Calculated properties

With r2SCAN meta-GGA, we obtain for La2Pt4Zn3Ga in P-4m2 a reflectance at a wavelength of 450 nm of 49 %, a reflectance at a wavelength of 550 nm of 46 %, a reflectance at a wavelength of 633 nm of 59 % and a reflectance at a wavelength of 650 nm of 59 %.

With r²SCAN+rVV10, we obtain for CaIn4SnSe8 in R3m a reflectance at a wavelength of 450 nm of 31 %, a reflectance at a wavelength of 550 nm of 27 %, a reflectance at a wavelength of 633 nm of 26 % and a reflectance at a wavelength of 650 nm of 26 %.

With r2SCAN meta-GGA, we obtain for the Mg-Ag-Ga-Al compound Mg$_{2}$AgGa$_{2}$Al$_{2}$ in C2/m a reflectance at a wavelength of 450 nm of 74 %, a reflectance at a wavelength of 550 nm of 71 %, a reflectance at a wavelength of 633 nm of 70 % and a reflectance at a wavelength of 650 nm of 70 %.

With r2SCAN meta-GGA, we obtain for PdCuAu14 in P4/mmm a reflectance at a wavelength of 450 nm of 48 %, a reflectance at a wavelength of 550 nm of 56 %, a reflectance at a wavelength of 633 nm of 70 % and a reflectance at a wavelength of 650 nm of 73 %.

With r2SCAN meta-GGA, we obtain for the Hf-Pd-Au compound Hf$_{2}$Pd$_{3}$Au$_{4}$ in C2/m a reflectance at a wavelength of 450 nm of 50 %, a reflectance at a wavelength of 550 nm of 49 %, a reflectance at a wavelength of 633 nm of 49 % and a reflectance at a wavelength of 650 nm of 48 %.

With r2SCAN meta-GGA, we obtain for Zr$_{2}$CO in C2/c a reflectance at a wavelength of 450 nm of 43 %, a reflectance at a wavelength of 550 nm of 67 %, a reflectance at a wavelength of 633 nm of 73 % and a reflectance at a wavelength of 650 nm of 73 %.

With r2SCAN meta-GGA, we obtain for La3Mg2Zn7 in R-3m a reflectance at a wavelength of 450 nm of 59 %, a reflectance at a wavelength of 550 nm of 61 %, a reflectance at a wavelength of 633 nm of 61 % and a reflectance at a wavelength of 650 nm of 62 %.

With r2SCAN meta-GGA, we obtain for NbCo7 in Fm-3m a reflectance at a wavelength of 450 nm of 65 %, a reflectance at a wavelength of 550 nm of 58 %, a reflectance at a wavelength of 633 nm of 66 % and a reflectance at a wavelength of 650 nm of 66 %.

Calculations on the Ni-Cu-Au-Zn compound Ni$_{2}$Cu$_{2}$AuZn$_{2}$ in C2/m with r2SCAN meta-GGA yield a reflectance at a wavelength of 450 nm of 60 %, a reflectance at a wavelength of 550 nm of 59 %, a reflectance at a wavelength of 633 nm of 58 % and a reflectance at a wavelength of 650 nm of 59 %.

With r2SCAN meta-GGA, we obtain for GdNpRu2 in P4/mmm a reflectance at a wavelength of 450 nm of 54 %, a reflectance at a wavelength of 550 nm of 54 %, a reflectance at a wavelength of 633 nm of 60 % and a reflectance at a wavelength of 650 nm of 60 %.

Calculations on the Ca-Au-Sn compound Ca$_{3}$Au$_{4}$Sn$_{2}$ in C2/m with r2SCAN meta-GGA yield a reflectance at a wavelength of 450 nm of 54 %, a reflectance at a wavelength of 550 nm of 53 %, a reflectance at a wavelength of 633 nm of 53 % and a reflectance at a wavelength of 650 nm of 53 %.

Calculations on the La-Sc-Ga compound La$_{2}$ScGa in P2$_{1}$/m with r2SCAN meta-GGA yield a reflectance at a wavelength of 450 nm of 59 %, a reflectance at a wavelength of 550 nm of 59 %, a reflectance at a wavelength of 633 nm of 60 % and a reflectance at a wavelength of 650 nm of 60 %.

Calculations on La$_{2}$RuRhP$_{2}$O$_{2}$ in P$\bar{4}$m2 with r2SCAN meta-GGA yield a reflectance at a wavelength of 450 nm of 34 %, a reflectance at a wavelength of 550 nm of 39 %, a reflectance at a wavelength of 633 nm of 39 % and a reflectance at a wavelength of 650 nm of 39 %.

With r2SCAN meta-GGA, we obtain for Pd$_{8}$GeBi$_{2}$ in Immm a reflectance at a wavelength of 450 nm of 46 %, a reflectance at a wavelength of 550 nm of 55 %, a reflectance at a wavelength of 633 nm of 58 % and a reflectance at a wavelength of 650 nm of 58 %.

Calculations on the zirconium boride Zr$_{2}$B in Cmcm with r2SCAN meta-GGA yield a reflectance at a wavelength of 450 nm of 43 %, a reflectance at a wavelength of 550 nm of 49 %, a reflectance at a wavelength of 633 nm of 54 % and a reflectance at a wavelength of 650 nm of 54 %.

With r2SCAN meta-GGA, we obtain for the Ir-Zn compound Ir$_{3}$Zn$_{2}$ in R$\bar{3}$m a reflectance at a wavelength of 450 nm of 62 %, a reflectance at a wavelength of 550 nm of 62 %, a reflectance at a wavelength of 633 nm of 64 % and a reflectance at a wavelength of 650 nm of 65 %.

With r2SCAN meta-GGA, we obtain for Au7Ga3 in P63mc a reflectance at a wavelength of 450 nm of 66 %, a reflectance at a wavelength of 550 nm of 70 %, a reflectance at a wavelength of 633 nm of 71 % and a reflectance at a wavelength of 650 nm of 71 %.

Calculations on the La-Mg compound La$_{4}$Mg in I4/m with r2SCAN meta-GGA yield a reflectance at a wavelength of 450 nm of 69 %, a reflectance at a wavelength of 550 nm of 73 %, a reflectance at a wavelength of 633 nm of 74 % and a reflectance at a wavelength of 650 nm of 74 %.

With r2SCAN meta-GGA, we obtain for the Mg-Rh-Al compound MgRh$_{2}$Al in P4/mmm a reflectance at a wavelength of 450 nm of 50 %, a reflectance at a wavelength of 550 nm of 53 %, a reflectance at a wavelength of 633 nm of 55 % and a reflectance at a wavelength of 650 nm of 55 %.

Calculations on the copper selenide CuSe$_{2}$ in C2/m with r2SCAN meta-GGA yield a reflectance at a wavelength of 450 nm of 33 %, a reflectance at a wavelength of 550 nm of 33 %, a reflectance at a wavelength of 633 nm of 34 % and a reflectance at a wavelength of 650 nm of 34 %.

With r2SCAN meta-GGA, we obtain for the calcium gallium silicide Ca$_{3}$Ga$_{2}$Si$_{3}$ in Cmcm a reflectance at a wavelength of 450 nm of 45 %, a reflectance at a wavelength of 550 nm of 44 %, a reflectance at a wavelength of 633 nm of 40 % and a reflectance at a wavelength of 650 nm of 40 %.

With r2SCAN meta-GGA, we obtain for TiIr2Zn in Fm-3m a reflectance at a wavelength of 450 nm of 45 %, a reflectance at a wavelength of 550 nm of 55 %, a reflectance at a wavelength of 633 nm of 59 % and a reflectance at a wavelength of 650 nm of 59 %.

With r2SCAN meta-GGA, we obtain for the Sr-Ni-Ga compound Sr$_{3}$NiGa$_{10}$ in Pmmm a reflectance at a wavelength of 450 nm of 52 %, a reflectance at a wavelength of 550 nm of 53 %, a reflectance at a wavelength of 633 nm of 53 % and a reflectance at a wavelength of 650 nm of 52 %.

With r2SCAN meta-GGA, we obtain for the Pd-Pt-Zn compound Pd$_{3}$Pt$_{4}$Zn$_{2}$ in C2/m a reflectance at a wavelength of 450 nm of 58 %, a reflectance at a wavelength of 550 nm of 65 %, a reflectance at a wavelength of 633 nm of 70 % and a reflectance at a wavelength of 650 nm of 70 %.